Formula	Symmetry	System	Functional	Remark	Result
MgO	Fm-3m	B on Mg's site next to Ti on Mg's site, charge 0, spin 3/2, about C1 symmetry, nucleus: Mg with 6 O at 2.02 to 2.12 Å and 1 B at 2.53 Å, 4.26 Å from the atom with the most spin	DD-PBE0 on HSE06 geometries	a state with opposed spins is lower; the ground state is unsure	quadrupole coupling eQVzz/h of ²⁵Mg -3.70 MHz; net spin on the atom (in its Voronoi cell) 0.006 electrons
hexagonal BN	-	(C_N + Mg_B) complex, at the measured lattice, charge +1, spin 1/2, about Cs symmetry, nucleus: Mg with 3 N at 2.01 to 2.10 Å and 1 C at 2.10 Å, part of the defect, 2.01 Å from the atom with the most spin	HSE06	-	quadrupole coupling eQVzz/h of ²⁵Mg -13.5 MHz; field-gradient asymmetry η 0.15; net spin on the atom (in its Voronoi cell) 0.007 electrons; net s spin on the atom (in its PAW sphere) -0.003 electrons; net p spin on the atom (in its PAW sphere) 0.002 electrons; net d spin on the atom (in its PAW sphere) 0.004 electrons
HfO2	Pca2_1, no. 29	(Mg_Hf + Ta_Hf) complex, charge 0, spin 1/2, about C1 symmetry, nucleus: Mg with 7 O at 2.10 to 2.44 Å, part of the defect, 2.1 Å from the atom with the most spin	DD-PBE0 on HSE06 geometries	this charge is never the stable one; the electron may be partly the host's own	quadrupole coupling eQVzz/h of ²⁵Mg 8.44 MHz; net spin on the atom (in its Voronoi cell) -0.004 electrons